Computed values

According to r2SCAN meta-GGA, K₂CdPb [Cmcm] has an electron mass (along c) of 0.25 m_e, an electron mass (along a) of 0.66 m_e and an electron mass (along b) of 1.8 m_e.

At the r2SCAN+rVV10 level, Li2Pd(OH)6 [P-3] shows an electron mass (in the ab plane) of 2.1 m_e and an electron mass (along c) of 1.2 m_e.

According to r2SCAN+rVV10, Y(OH)2I [P21/m] has an electron mass (at 17° from the normal to the ab plane) of 0.75 m_e, an electron mass (along b) of 2.4 m_e and an electron mass (at 17° from a) of 3.2 m_e.

According to r2SCAN+rVV10, Cs₂P₂Se₆ [Immm] has an electron mass (along a) of 0.67 m_e, an electron mass (along c) of 0.80 m_e and an electron mass (along b) of 1.9 m_e.

According to r2SCAN+rVV10, TlBaPb₂Cl₈ [Pmmm] has an electron mass (along b) of 3.2 m_e, an electron mass (along a) of 6.8 m_e and an electron mass (along c) of 9.0 m_e.

According to r2SCAN meta-GGA, Ag₂MgTiS₄ [I-4] has an electron mass (in the ab plane) of 1.4 m_e and an electron mass (along c) of 2.1 m_e.

At the r2SCAN+rVV10 level, Fr₂TiS₃ [Cmcm] shows an electron mass (along c) of 0.40 m_e, an electron mass (along b) of 15 m_e and an electron mass (along a) of 37 m_e.

According to r2SCAN+rVV10, C₁₂H₈Br₂O₄S₂ [C2/c] has an electron mass (along b) of 1.5 m_e and an electron mass (at 2° from the normal to the bc plane) of 49 m_e.

At the r2SCAN meta-GGA level, Cs2CaRuH6 [P-3m1] shows an electron mass (in the ab plane) of 0.68 m_e and an electron mass (along c) of 0.52 m_e.

At the r2SCAN+U level, BaLaMnSnO₆ [Cm] shows an electron mass (at 6° from the normal to the bc plane) of 0.92 m_e, an electron mass (along b) of 1.1 m_e and an electron mass (at 6° from c) of 1.7 m_e.

At the r2SCAN+rVV10 level, Na₃Bi₃US₈ [R-3m] shows an electron mass (in the ab plane) of 3.4 m_e and an electron mass (along c) of 44 m_e.

According to r2SCAN+U, MgCoMnO₄ [P2/m] has an electron mass (along b) of 1.1 m_e and an electron mass (at 5° from a) of 12 m_e.

According to r2SCAN meta-GGA, PbRu(PO₄)₂ [C2/m] has an electron mass (along [101]) of 4.7 m_e, an electron mass (at 5° from [10−1]) of 5.5 m_e and an electron mass (along b) of 11 m_e.

At the r2SCAN meta-GGA level, RbNaTa₂O₆ [P4/mmm] shows an electron mass (in the ab plane) of 0.46 m_e and an electron mass (along c) of 0.48 m_e.

At the r2SCAN+rVV10 level, BeGa₂I₄ [Cm] shows an electron mass (along b) of 0.43 m_e, an electron mass (along a) of 0.76 m_e and an electron mass (normal to the ab plane) of 1.2 m_e.

At the r2SCAN+U level, RaFeOsO₆ [P312] shows an electron mass (in the ab plane) of 1.3 m_e and an electron mass (along c) of 17 m_e.